DFT results

Calculations on rhombohedral KMo(BO₃)₂ [#148] with r2SCAN+U yield a theoretical minimum direct band gap of 1.49 eV. Calculations on tetragonal Nb₁₄VGa intermetallic [#123] with r²SCAN yield a volume dependence of the magnetic moment, ∂ln m/∂ln V of 5.73 and a bulk modulus of 165 GPa. With r2SCAN+rVV10, we obtain for tetragonal Ca₂YbSbBr₃ [#123] a ΔE(VB1–VB2) of 0.00 eV. Calculations on Sr5LaSe6 [C2/m] with r2SCAN+rVV10 yield a CIE L* of 41, a CIELAB a* of -1, a b* value of -8 and a CIELAB chroma C* of 8. With r2SCAN+rVV10, we obtain for monoclinic InHf₂Te₄ (indium hafnium telluride) [#10] a CIE L* of 66, a CIELAB a* of 3, a b* value of 3 and a CIELAB chroma C* of 4. With r²SCAN, we obtain for MnFe3Rh4 [P4/mmm] a CIE L* of 82, a CIELAB a* of -3, a b* value of 0.00 and a CIELAB chroma C* of 3. Calculations on hexagonal Hf₃Zr₃AlSb₂ (hafnium zirconium aluminum antimonide) [#189] with r²SCAN yield a main component V_zz of the EFG tensor at Sb of 4.45 ×10²¹ V/m², an EFG asymmetry (Sb) of 0.00, a Sb quadrupolar coupling magnitude of 58.4 MHz and a highest zero-field quadrupole resonance frequency of the Sb nuclei of 17.5 MHz. Calculations on tetragonal Fr₃VOF₅ [#107] with r2SCAN+U yield an effective mass of electrons of 5.80 m₀. With r2SCAN+rVV10, we obtain for rhombohedral ThH₂Br₂ [#166] an enthalpy of formation of -1.31 eV atom⁻¹. Calculations on monoclinic Ba₂CePaS₆ (barium cerium protactinium sulfide) [#14] with r2SCAN+rVV10 yield a depth of the opposite-spin VBM below the overall VBM of 1.92 eV and an energy of the other spin channel's band edge above the conduction band minimum of 0.01 eV. With r²SCAN, we obtain for orthorhombic Y₅Mn₂C₇ (yttrium manganese carbide) [#65] an elastic constant C11 of 254 GPa, an elastic constant C12 of 31.9 GPa, an elastic constant C13 of 16.3 GPa, an elastic constant C22 of 246 GPa, an elastic constant C23 of 67.2 GPa and an elastic constant C33 of 237 GPa. Calculations on tetragonal ScZnGa₂ intermetallic [#123] with r²SCAN yield a 4p-projected electron count per Ga site in the occupied bands of 2.5 and an E_F-referenced center of mass of the occupied Ga 4p partial DOS of -3.36 eV.